monoclinic HfO2(010) between W(110) electrodes, Hf atom (bonded to 5 O at 2.01 to 2.20 Å; 2.7 Å into the monoclinic HfO2(010) from the electrode's outer plane) in a stack by r2SCAN ΔSCF (remark: atoms' shifts narrowly missed their lab check; one small model of the interface; a final state screened by an electron from the metal, up to 1 eV under the poorly screened one; the oxide's binding energies are probably too high) → Hf 4f BE shift vs. HfF$_{4}$(g) (solid from E$_{F}$, gas from E$_{vac}$) -9.09 eV